formula  space group  theory  mixing enthalpy with respect to P21 PbGe$_{5}$ and P21 SiGe$_{5}$ [meV per atom]
PbSiGe10  P1  SCAN  16.42